DFT results

Crystal, Space group, Case, Theory, Remark, Result
Sc2RhZn, P4/mmm, -, WC, -, "near-Fermi-level density of states (DOS, window half-width ≈ 0.2 eV) 0.642 states/eV per atom"
intermetallic FeAg2Cu, #123, -, HSE, -, "near-Fermi-level density of states (DOS, window half-width ≈ 0.2 eV) 0.316 states/eV per atom; spin polarisation near the Fermi level -23.09 %; largest atomic spin magnetic moment 3.437 μB"
CaAl2SiSn, #156, with the lattice vectors of SrAl2SiSn, r2SCAN+SOC, -, "near-Fermi-level density of states (DOS, window half-width ≈ 0.2 eV) 0.161 states/eV per atom"
intermetallic Lu2AgSn, #225, with the lattice vectors of Y2AgSn, HSEsol, -, "near-Fermi-level density of states (DOS, window half-width ≈ 0.2 eV) 0.683 states/eV per atom; ⟨v_F⟩ 5.012 10⁵ m/s"
intermetallic Ti3MoCu2, #164, -, r²SCAN, -, "near-Fermi-level density of states (DOS, window half-width ≈ 0.2 eV) 1.063 states/eV per atom; intraband plasma frequency ω_p (isotropic average) 3.748 eV; intraband plasma energy for polarisation parallel to the basal plane 3.725 eV; unscreened plasma frequency along c 3.795 eV; ⟨ρλ⟩ (orientational average) 10.41 10⁻¹⁶ Ω m²; basal-plane resistivity scaling figure of merit (ρ_0λ) 10.67 10⁻¹⁶ Ω m²"
titanium indium nitride Ti6In2N, #164, with the lattice vectors of Ti6Al2N, HSE12s, -, "near-Fermi-level density of states (DOS, window half-width ≈ 0.2 eV) 0.820 states/eV per atom"
Li2MgZn, Fm-3m, -, LAK, -, "near-Fermi-level density of states (DOS, window half-width ≈ 0.2 eV) 0.328 states/eV per atom; ⟨v_F⟩ 10.29 10⁵ m/s"
intermetallic TiIrPt2, #123, -, HSE12s, -, "near-Fermi-level density of states (DOS, window half-width ≈ 0.2 eV) 0.499 states/eV per atom; ⟨v_F⟩ 4.436 10⁵ m/s"
intermetallic ZrWIr6, #187, with the lattice vectors of TaWIr6, r²SCAN, -, "near-Fermi-level density of states (DOS, window half-width ≈ 0.2 eV) 0.388 states/eV per atom"
PbWF6, P312, -, r2SCAN+SOC, -, "near-Fermi-level density of states (DOS, window half-width ≈ 0.2 eV) 1.111 states/eV per atom"
SnGeP2, I-42d, -, GGA-PBEsol, -, "near-Fermi-level density of states (DOS, window half-width ≈ 0.2 eV) 0.287 states/eV per atom"
intermetallic W5Ag, #65, (001)-plane biaxial strain: -2%, BEEF-vdW, -, "near-Fermi-level density of states (DOS, window half-width ≈ 0.2 eV) 0.781 states/eV per atom; strain energy 19.66 meV/atom; average in-plane stress (tensile positive) -9.958 GPa"
LiMoOsGa, F-43m, on the lattice of LiMoOsAl, r²SCAN, -, "near-Fermi-level density of states (DOS, window half-width ≈ 0.2 eV) 0.102 states/eV per atom"
BaMgGa3, I-4m2, -, TM, doubtful: the cell isn't fully relaxed, "near-Fermi-level density of states (DOS, window half-width ≈ 0.2 eV) 0.350 states/eV per atom"
intermetallic CaAu2In, #225, -, AM05, -, "near-Fermi-level density of states (DOS, window half-width ≈ 0.2 eV) 0.382 states/eV per atom; ⟨v_F⟩ 9.674 10⁵ m/s"
intermetallic Pt4NbV3, #139, -, optPBE-vdW, -, "near-Fermi-level density of states (DOS, window half-width ≈ 0.2 eV) 0.759 states/eV per atom"
intermetallic MgScCu4, #216, "ε = +2% along [111], all other strain components zero", LAK, -, "near-Fermi-level density of states (DOS, window half-width ≈ 0.2 eV) 0.486 states/eV per atom"
Ir5Rh3, P4/mmm, -, r2SCAN+rVV10, -, "near-Fermi-level density of states (DOS, window half-width ≈ 0.2 eV) 0.946 states/eV per atom"
In3BP3Sb, #156, with the lattice vectors of Ga3BP3Sb, HSE, -, "near-Fermi-level density of states (DOS, window half-width ≈ 0.2 eV) 0.128 states/eV per atom"
La2AuAl7, P-4m2, -, AM05, -, "near-Fermi-level density of states (DOS, window half-width ≈ 0.2 eV) 0.285 states/eV per atom"
CaCuIn2, Cmcm, at 0.5 GPa, HSE, -, "near-Fermi-level density of states (DOS, window half-width ≈ 0.2 eV) 0.265 states/eV per atom"
ZrHfCTe, #187, -, LDA, -, "near-Fermi-level density of states (DOS, window half-width ≈ 0.2 eV) 0.219 states/eV per atom"
Fe2Si, P-3m1, +1.5% shear strain between [0001] and [11-20], HSE, -, "near-Fermi-level density of states (DOS, window half-width ≈ 0.2 eV) 0.362 states/eV per atom; spin polarisation near the Fermi level -42.51 %; largest atomic spin magnetic moment 3.093 μB"
LaScP, I4/mmm, -, WC, -, "near-Fermi-level density of states (DOS, window half-width ≈ 0.2 eV) 1.357 states/eV per atom"